According to r2SCAN, aluminium oxyhydroxide (AlO(OH)) in R3m, rhombohedral has a max. k_t² of 44.1 %, a maximum longitudinal piezoelectric coefficient d<sub>33</sub> of 15.0 pC/N, a piezoelectric coefficient e<sub>33</sub> along the direction of its maximum of 3.56 C/m², a highest e<sub>31</sub>,f of a substrate-clamped film of 0.68 C/m², a maximum longitudinal piezoelectric voltage coefficient of 121.6 mV m/N and a maximum energy harvesting figure of merit e<sub>31</sub>,f²/ε of 6.0 GPa.
At the r2SCAN level, Na<sub>6</sub>BeO<sub>4</sub> in P6<sub>3</sub>mc, hexagonal shows a max. k_t² of 2.7 %, a maximum longitudinal piezoelectric coefficient d<sub>33</sub> of 5.0 pC/N, a piezoelectric coefficient e<sub>33</sub> along the direction of its maximum of 0.47 C/m², a highest e<sub>31</sub>,f of a substrate-clamped film of 0.33 C/m², a maximum longitudinal piezoelectric voltage coefficient of 77.6 mV m/N and a maximum energy harvesting figure of merit e<sub>31</sub>,f²/ε of 1.7 GPa.
At the r2SCAN level, Zr<sub>2</sub>TiGeO<sub>8</sub> in I-42m, tetragonal shows a max. k_t² of 2.1 %, a maximum longitudinal piezoelectric coefficient d<sub>33</sub> of 10.9 pC/N, a piezoelectric coefficient e<sub>33</sub> along the direction of its maximum of 1.31 C/m², a highest e<sub>31</sub>,f of a substrate-clamped film of 1.79 C/m², a maximum longitudinal piezoelectric voltage coefficient of 39.8 mV m/N and a maximum energy harvesting figure of merit e<sub>31</sub>,f²/ε of 12.3 GPa.
At the r2SCAN level, barium zincate (BaZnO<sub>2</sub>) in P3<sub>1</sub>21, trigonal shows a max. k_t² of 3.2 %, a maximum longitudinal piezoelectric coefficient d<sub>33</sub> of 11.4 pC/N, a piezoelectric coefficient e<sub>33</sub> along the direction of its maximum of 0.73 C/m², a highest e<sub>31</sub>,f of a substrate-clamped film of 1.15 C/m², a maximum longitudinal piezoelectric voltage coefficient of 85.2 mV m/N and a maximum energy harvesting figure of merit e<sub>31</sub>,f²/ε of 10.9 GPa.
According to r2SCAN+U, with HSE06's ε∞, Li<sub>6</sub>Mg<sub>3</sub>CrGe<sub>2</sub>O<sub>12</sub> in P1, triclinic has a max. k_t² of 15.1 %, a maximum longitudinal piezoelectric voltage coefficient of 180.7 mV m/N, a maximum energy harvesting figure of merit e<sub>31</sub>,f²/ε of 13.6 GPa and a largest squared coupling factor of the thickness-shear mode of 17.9 %.
According to r2SCAN, Li<sub>2</sub>ZrWN<sub>4</sub> in Pc, monoclinic has a max. k_t² of 22.7 %, a maximum longitudinal piezoelectric coefficient d<sub>33</sub> of 26.4 pC/N, a piezoelectric coefficient e<sub>33</sub> along the direction of its maximum of 2.79 C/m², a highest e<sub>31</sub>,f of a substrate-clamped film of 1.54 C/m², a maximum longitudinal piezoelectric voltage coefficient of 108.6 mV m/N and a maximum energy harvesting figure of merit e<sub>31</sub>,f²/ε of 14.3 GPa.
According to r2SCAN, TiSnF6 in P1 has a max. k_t² of 62.9 % and a piezoelectric coefficient e<sub>33</sub> along the direction of its maximum of 1.99 C/m².
According to r2SCAN, gallium(III) oxide (Ga<sub>2</sub>O<sub>3</sub>) in Cmc2<sub>1</sub>, orthorhombic has a max. k_t² of 2.3 %, a maximum longitudinal piezoelectric coefficient d<sub>33</sub> of 9.8 pC/N, a piezoelectric coefficient e<sub>33</sub> along the direction of its maximum of 0.40 C/m², a highest e<sub>31</sub>,f of a substrate-clamped film of 0.63 C/m², a maximum longitudinal piezoelectric voltage coefficient of 156.4 mV m/N and a maximum energy harvesting figure of merit e<sub>31</sub>,f²/ε of 7.1 GPa.
According to r2SCAN, 8H-silicon carbide in P6<sub>3</sub>mc, hexagonal has a max. k_t² of 0.0 %, a maximum longitudinal piezoelectric coefficient d<sub>33</sub> of 0.1 pC/N, a piezoelectric coefficient e<sub>33</sub> along the direction of its maximum of 0.03 C/m², a highest e<sub>31</sub>,f of a substrate-clamped film of 0.03 C/m², a maximum longitudinal piezoelectric voltage coefficient of 0.9 mV m/N and a maximum energy harvesting figure of merit e<sub>31</sub>,f²/ε of 0.0 GPa.
According to r2SCAN, InAlS3 in P61 has a max. k_t² of 0.3 %, a maximum longitudinal piezoelectric coefficient d<sub>33</sub> of 2.9 pC/N, a piezoelectric coefficient e<sub>33</sub> along the direction of its maximum of 0.15 C/m², a highest e<sub>31</sub>,f of a substrate-clamped film of 0.10 C/m², a maximum longitudinal piezoelectric voltage coefficient of 27.8 mV m/N and a maximum energy harvesting figure of merit e<sub>31</sub>,f²/ε of 0.1 GPa.
At the r2SCAN level, Mg<sub>2</sub>ZnP<sub>2</sub> in P3m1, trigonal shows a max. k_t² of 15.0 %, a maximum longitudinal piezoelectric coefficient d<sub>33</sub> of 24.7 pC/N, a piezoelectric coefficient e<sub>33</sub> along the direction of its maximum of 2.10 C/m², a highest e<sub>31</sub>,f of a substrate-clamped film of 1.29 C/m², a maximum longitudinal piezoelectric voltage coefficient of 84.9 mV m/N and a maximum energy harvesting figure of merit e<sub>31</sub>,f²/ε of 6.1 GPa.
According to r2SCAN, 4H-aluminum nitride has a max. k_t² of 2.9 %, a maximum longitudinal piezoelectric coefficient d<sub>33</sub> of 2.8 pC/N, a piezoelectric coefficient e<sub>33</sub> along the direction of its maximum of 0.99 C/m², a highest e<sub>31</sub>,f of a substrate-clamped film of 0.64 C/m², a maximum longitudinal piezoelectric voltage coefficient of 35.3 mV m/N and a maximum energy harvesting figure of merit e<sub>31</sub>,f²/ε of 5.2 GPa.